Calculated properties

Ti3O2 in R-3c, (10-11) surface, 6.3 Å film; GGA-PBE (remark: doubtful: it includes the strain energy of another functional's geometry); E_surf 1.68 J/m2
IrCo5 in Cmmm, (010) surface, 15.8 Å slab; MACE-MPA-0 (machine-learned potential); E_surf 2.69 J/m2
VN (vanadium mononitride) in P63mc, (11-20) surface, 5.9 Å slab; BLYP; E_surf 1.22 J/m2
Co2NiSi6 in P-3m1, (11-20) surface, 7.5 Å film; GGA-PBEsol; E_surf 1.87 J/m2
YTaO4 (yttrium tantalate) in I-4m2, (100) surface, 6.0 Å slab; revPBE; E_surf 0.77 J/m2
alpha-nickel monosulfide, (10-10) surface, 8.8 Å slab; DFT-LDA (remark: doubtful: it includes the strain energy of another functional's geometry); E_surf 0.92 J/m2
α-copper indium diselenide, (110) surface, 10.2 Å slab; r²SCAN (remark: doubtful: it includes the strain energy of another functional's geometry); E_surf 0.41 J/m2
AuCu3-type ScIn3 in Pm-3m, (111) surface, 12.9 Å slab; PET-OMat-S (machine-learned potential); E_surf 0.49 J/m2